With LDA + Kubo-Greenwood on PBEsol geometries, we obtain for a-Al3Zr (static configuration from a melt quench) (remark: the same calculation in r2SCAN missed its lab check on glasses; a learned potential made the glass) a residual resistivity ρ0 of 161 μΩ cm.
With r2SCAN + Kubo-Greenwood on PBEsol geometries, we obtain for fluorine atoms randomly occupying ruthenium lattice sites in cubic RuAl (ruthenium aluminide) (space group Pm-3m) (Ru-site fraction 6%, overall site fraction 2.8/100, no phonons, direction-averaged) (remark: not checked against measurements; many defects may have changed form on relaxing) a residual resistivity ρ0 of 32.5 μΩ cm and a concentration-normalised residual resistivity of the defects of 11 μΩ cm per % of sites.